Ti-V-W compound TiV₂W in Fm3̄m, face: (1 0 0) by DFT-r2SCAN → surface energy of the lowest termination of (100) 1.80 J/m², work function of the lowest termination of (100) 3.39 eV
cesium tantalum nitride CsTaN₂ in I4̄2d, face: (1 0 0) by r²SCAN+rVV10 → surface energy of the lowest termination of (100) 1.18 J/m²
Gd₃Bi₃Cd₂TeO₁₃ in C2/m, face: (1 0 0) by DFT-r2SCAN → surface energy of the lowest termination of (100) 0.34 J/m²
copper sulfide Cu₄S₃ in P6₃/m, face: (1 0 0) by DFT-r2SCAN → surface energy of the lowest termination of (100) 0.37 J/m²